Computed values

orthorhombic ordered CsCl0.6Br0.4 [Cmmm], neutral antisite Br on the Cl sublattice (site 2 of 2), 30-atom cell / HSE06@PBE / calculated largest eigenvalue gap in the neighborhood of the Fermi level 6.033 eV / calculated E_LUMO − E_HOMO 6.033 eV
cubic germanium telluride [Fm-3m], (100) slab, 6.0 Å film / PBE (remark: doubtful: the cells may differ in a second way, such as a distortion that only some of them made, so their differences needn't come from the stated change) / CBM depth below vacuum 3.39 eV [expt.: GeTe (R3m): electron affinity 4.2 eV (2e+20 carriers per cm³, from Al-Al2O3-GeTe junction, tunnelling)]
tetragonal ordered Hf0.25Zr0.5Ti0.25O2 [I-42m] / PBEsol (remark: doubtful: the cell and its end members may not have kept one structure) / formation energy referenced to the I-42m phases of HfZr3O8 and HfTi3O8 -21.70 meV per atom
orthorhombic Rb2S3 (rubidium trisulfide) [Cmc21], (100) slab, 15.1 Å film / PBE+D3(BJ) / CBM depth below vacuum 2.66 eV